First-principles data

scheelite-type BaMoO4 in I41/a
functional: an optimally tuned hybrid (PBE-based, with a spin-orbit correction)
calculated direct–fundamental bandgap difference (optimally tuned hybrid functional): 0.00 eV

tetragonal Ba2O4Ti in #139
functional: an optimally tuned hybrid (PBE-based, with a spin-orbit correction)
calculated direct–fundamental bandgap difference (optimally tuned hybrid functional): 0.12 eV

K2VSbSeS4 in Pnma
functional: an optimally tuned hybrid (PBE-based, with a spin-orbit correction)
calculated direct–fundamental bandgap difference (optimally tuned hybrid functional): 0.00 eV

monoclinic LaS3Sb in #14
functional: an optimally tuned hybrid (PBE-based, with a spin-orbit correction)
calculated direct–fundamental bandgap difference (optimally tuned hybrid functional): 0.24 eV

Mg3SiTe in R-3m
functional: an optimally tuned hybrid (PBE-based, with a spin-orbit correction)
calculated direct–fundamental bandgap difference (optimally tuned hybrid functional): 0.76 eV

orthorhombic Bi2O5Si in #36
functional: an optimally tuned hybrid (PBE-based, with a spin-orbit correction)
calculated direct–fundamental bandgap difference (optimally tuned hybrid functional): 0.06 eV

Zn5I2O12 in Pn-3
functional: an optimally tuned hybrid (PBE-based, with a spin-orbit correction)
calculated direct–fundamental bandgap difference (optimally tuned hybrid functional): 0.00 eV

rhombohedral HoOPZn in #166
functional: an optimally tuned hybrid (PBE-based)
remark: 4f levels left out
calculated direct–fundamental bandgap difference (optimally tuned hybrid functional): 0.07 eV
tuned SR EXX fraction: 21.9 %
Wannier function spread (tuning orbital): 3.92 Å²